Nd2Ni12As7 (No. 174)
functional: r2SCAN meta-GGA
remark: 4f moments left out
net magnetic moment μ: 0.00 Bohr magnetons per atom

Cs2Au3Se4 (No. 69)
functional: GGA-PBEsol
net magnetic moment μ: 0.00 Bohr magnetons per atom

Zr36Au17BC18 (No. 187)
functional: r2SCAN meta-GGA
net magnetic moment μ: 0.00 Bohr magnetons per atom

PdZn2 (No. 180)
functional: r2SCAN meta-GGA
net magnetic moment μ: 0.00 Bohr magnetons per atom

MnIn15Te7Se16I (No. 8)
functional: r2SCAN+rVV10
remark: the magnetic order is undecided
net magnetic moment μ: 0.12 Bohr magnetons per atom

LaGaAl44Si14 (No. 83)
functional: r2SCAN meta-GGA
net magnetic moment μ: 0.00 Bohr magnetons per atom

Ca2AgSb (No. 225)
functional: r2SCAN+rVV10
net magnetic moment μ: 0.00 Bohr magnetons per atom

NaGeB3O7 (No. 33)
functional: r2SCAN meta-GGA
net magnetic moment μ: 0.00 Bohr magnetons per atom